Calculated properties

DFT (r2SCAN) gives W at the Σ3 (112)[1-10] symmetric tilt grain boundary in fcc Ir (one solute atom per 0.72 nm²) (remark: not checked against measurements) an energy change on moving the solute from a substitutional site in bulk Ir to its most stable site on either fracture surface of -0.18 eV.